{"formula": "rhombohedral AlCuSe₂", "sg": "R3m", "lab value": "AlCuSe2 (chalcopyrite, I-42d): band gap 2.65 eV (110 K, direct)", "xc": "PBE0", "calculated Eg^dir [eV]": 0.856}
{"formula": "rhombohedral HgSeSnTe", "sg": "R3m", "xc": "vdW-DF3-opt2", "remark": "doubtful: it includes the strain energy of another functional's geometry", "E − E(Amm2) [meV/atom]": -87.50}
{"formula": "orthorhombic ordered Cd₀.₆Hg₀.₄S", "sg": "Imm2", "case": "-0.75% equibiaxial strain in (001)", "xc": "r2SCAN", "electron effective mass m* [m₀]": 0.09}
{"formula": "orthorhombic AlIn₅P₅Sb", "sg": "Pmm2", "case": "+1% [100] uniaxial strain", "xc": "PBEsol", "volume per atom [A^3/atom]": 26}
{"formula": "BaGe3Te4", "sg": "Pm", "xc": "B3LYP", "calculated band-gap energy [eV]": 1.4}
{"formula": "trigonal CuF₆Pb", "sg": "P3", "xc": "PBEsol", "remark": "doubtful", "volume per atom [A^3/atom]": 15}
{"formula": "cubic PdRhTi₆", "sg": "Pm3̄", "xc": "PBEsol", "volume per atom [A^3/atom]": 15}
{"formula": "tetragonal Au₄Rh₄Zr", "sg": "I4/mmm", "xc": "PET-OMat-S (machine-learned potential)", "compression modulus [GPa]": 183}
{"formula": "delafossite CoO₂Pd", "sg": "R3̄m", "case": "+3% shear, axes [11̄00] and [0001]", "xc": "HSE06", "N(E) within ~0.2 eV of EF [states/eV per atom]": 0.077, "total energy per atom referenced to zero strain [meV/atom]": 1.961, "shear stress τ [GPa]": 2.066}
{"formula": "monoclinic Cd₃Hg₃Se₅Te", "sg": "C2/m", "case": "using the Zn₃Hg₃Se₅Te cell parameters", "xc": "HSE06", "calculated band-gap energy [eV]": 0.0}
{"formula": "Ba2ScBiSn2O9", "sg": "Cmmm", "xc": "LDA", "electron effective mass m* [m₀]": 0.58}
{"formula": "BaZnS2O8", "sg": "P-3", "xc": "TASK", "calculated band-gap energy [eV]": 7.6}
{"formula": "monoclinic Nb₂ReS₆", "sg": "Cm", "xc": "r2SCAN+D3(BJ)", "Nb-site bond length averaged over the 6 nearest neighbours [angstrom]": 2.453}
{"formula": "tetragonal MgPt₆Ti", "sg": "P4/mmm", "xc": "HSE06", "calculated band-gap energy [eV]": 0.0}
{"formula": "cubic Bi₃Sc₄Se", "sg": "Pm3̄m", "case": "ordering with Immm symmetry, 50% of pairs unlike", "xc": "SevenNet-0 (machine-learned potential)", "compression modulus [GPa]": 65}
{"formula": "orthorhombic N", "sg": "Immm", "case": "under an applied pressure of 3 GPa", "xc": "HSE06+D3", "remark": "doubtful: two programs disagree under rev-vdW-DF2", "volume per atom [A^3/atom]": 16}